| compound | symmetry | functional | result |
|---|---|---|---|
| Ga2 Ni15 Y2 | R-3m | r²SCAN | magnetisation μ_0M 0.30 T; spin polarization at E_F -49 % |
| Mg1 P1 S1 Se2 | C2/m | r²SCAN+rVV10 | C44 10.2 GPa; C55 4.9 GPa; C66 38.3 GPa; C15 2.1 GPa; C25 -1.7 GPa; C35 -0.1 GPa |
| Cu1 In1 Pu1 S3 | Cmcm | r²SCAN | m_e* along a 5.6 m₀; electron mass parallel to the c-axis 7.0 m₀ |
| Au1 La5 Zn2 | I4/mcm | r²SCAN | calculated SOC-corrected band gap 0.00 eV |